Computed values

crystal, space group, case, method, remark, result
anatase titanium dioxide, "I4_1/amd, #141", "interstitial chlorine diffusion, path: the lowest for long-range travel within one plane, charge +1", r²SCAN, not checked against measurements, diffusion barrier 1.09 eV
single molybdenum atom adsorbed on the Al-terminated (201) facet of C2/m-structured Al8Mo3, -, "most favorable surface distortion found within the unreconstructed surface's cell, bulk β = 101°", PBEsol, the same calculation in r2SCAN missed its lab check on pure metals' adatoms; a lower form of the defect may exist; may not be converged with the cell's size; this form of the face wouldn't be stable in equilibrium, "energy barrier to migration parallel to [0-10] 1.00 eV; E_f + Em, diffusion ∥ [0-10], stoichiometric, 300 °C 1.90 eV"
Ta4N3, I4/mmm, "Al migration by the interstitial mechanism, an ordered alloy", PBEsol on r²SCAN geometries, not checked against measurements, barrier to migration parallel to the (001) plane 3.26 eV; upper bound on the migration barrier for three-dimensional diffusion 4.49 eV; E_sol of Al at the highest saddle point (μ_Al = E_bulk) 9.03 eV
self-adatom on the (210) surface of face-centered cubic aluminum, -, "in a larger supercell of 180 lattice sites, no surface reconstruction", PBEsol, the same calculation in r2SCAN missed its lab check; this ideal face wouldn't be stable in equilibrium, energy barrier to migration parallel to [001] 0.60 eV; migration energy perpendicular to [001] 0.76 eV
rhodium silicide (RhSi), "Pnma, #62", silicon self-interstitial, RPBE, the same calculation in r2SCAN missed its lab check on diffusion in compounds, "b-axis migration barrier 0.37 eV; activation energy for diffusion along b (formation + migration), stoichiometric crystal at 300 °C 3.14 eV; migration barrier along c 0.37 eV; Ea of diffusion along [001], formation energy included, stoichiometric material at 300 °C 3.14 eV"
rutile tin dioxide, "P4_2/mnm, #136", "interstitial arsenic diffusion, path: the lowest for long-range travel, charge +3", HSE06, depends on the cell's size; not checked against measurements, diffusion barrier 1.69 eV
HfO2, Pca21, "Fe migration by the interstitial mechanism, path: the lowest for long-range travel along one line, charge 0", r²SCAN, not checked against measurements, diffusion barrier 1.60 eV; migration volume (positive if pressure raises the barrier) 1.9 Å3
Al3Y, "P6_3/mmc, #194", yttrium self-interstitial, RPBE, the same calculation in r2SCAN missed its lab check on diffusion in compounds; a lower path may exist, "activation energy for migration within the ab plane 1.70 eV; Ea for diffusion in the a–b plane, formation energy included, stoichiometric material at 300 °C 6.36 eV; migration barrier along c 1.43 eV; Ea of diffusion along [001], formation energy included, stoichiometric material at 300 °C 6.09 eV; migration energy along c, referenced to the lowest-energy metastable state on the migration path 0.65 eV"
face-centered cubic rhodium, -, "vacancy-assisted diffusion of substitutional aluminum on rhodium sites, path: the lowest for long-range travel", r²SCAN, -, diffusion barrier 1.62 eV
ruthenium (Ru), "P6_3/mmc, #194", "vacancy, in a larger periodic cell containing 250 sites", RPBE, "the same calculation in r2SCAN missed its lab check on diffusion in compounds, but not in pure metals", activation energy for migration within the ab plane 2.20 eV; migration barrier along c 2.26 eV
Si vacancy on Si-terminated W5Si3-type W5Si3(100), -, "most stable termination, unreconstructed", RPBE, the same calculation in r2SCAN missed its lab check on pure metals' adatoms; uses lower magnetic states in which it wasn't relaxed, "energy barrier to migration parallel to [001] 1.43 eV; E_f + Em, diffusion ∥ [001], stoichiometric, 300 °C 1.81 eV; hopping barrier along [001] measured from the deepest metastable state on the hop path 0.76 eV; migration energy perpendicular to [001] 2.01 eV; ΔEf + ΔEm for diffusive transport perpendicular to [001], stoichiometric crystal at 300 °C 2.39 eV"
diamond cubic silicon, "Fd-3m, #227", "interstitial indium diffusion, path: the lowest for long-range travel, charge +1", PBEsol, -, diffusion barrier 1.10 eV
Ta2C, P-3m1, "Cu migration by the vacancy mechanism, on Ta's site, paired with a vacancy of Ta", HSE06 on r²SCAN geometries, not checked against measurements; a hybrid on so coarse a k-mesh is unreliable in a metal; activation energies built on it missed their lab check, barrier to migration parallel to the (001) plane 3.70 eV
the Y vacancy on Y-terminated CrB-type YSi(010), -, "ideal cut, lowest-energy termination", r²SCAN, this method missed its lab check on pure metals' adatoms; uses lower magnetic states in which it wasn't relaxed; this ideal face wouldn't be stable in equilibrium, "energy barrier to migration parallel to [001] 2.64 eV; E_f + Em, diffusion ∥ [001], stoichiometric, 300 °C 3.24 eV; migration energy perpendicular to [001] 2.71 eV; ΔEf + ΔEm for diffusive transport perpendicular to [001], stoichiometric crystal at 300 °C 3.31 eV"
bcc tantalum, -, "interstitial nitrogen diffusion, path: the lowest for long-range travel", PBEsol, -, diffusion barrier 1.55 eV
diffusion of the Ni self-interstitial along the Σ9 (221)[1-10] symmetric tilt grain boundary in CsCl-type NiAl, -, -, PBEsol, not checked against measurements; a path might leave an antisite behind, [1-10] migration barrier 1.58 eV